Simulation summary

1. the reactant complex of the gas-phase protolysis AlH(CH3)2 + HN(CH3)2 → AlH(N(CH3)2)(CH3) + CH4, singlet: ωB97X-D3(BJ) H-C distance (bond that the reaction forms) 3.21 Å, H-C Mayer bond order (bond that the reaction forms) 0.00
2. the reactant complex of the gas-phase protolysis Ti(CH3)Cl3 + CH3CH(CH3)OH → Ti(CH3CH(CH3)O)Cl3 + CH4, singlet: ωB97X-D3(BJ) H-C distance (bond that the reaction forms) 3.51 Å, H-C Mayer bond order (bond that the reaction forms) 0.00
3. gas-phase silylation MoH2(EtCp)2 + SiH4 → MoH2(EtCp)(SiH3) + EtCpH, EtCpH: 1-ethylcyclopentadiene: ωB97X-D3(BJ) H-C distance (new bond in the second product) 1.11 Å, H-C Mayer bond order (new bond in the second product) 0.92
4. gas-phase formation of SiHI$_{3}$ and CH$_{4}$ from SiHI$_{2}$CH$_{3}$ and HI by protonolysis: ωB97X-D3(BJ) H-C distance (new bond in the second product) 1.10 Å, H-C Mayer bond order (new bond in the second product) 1.00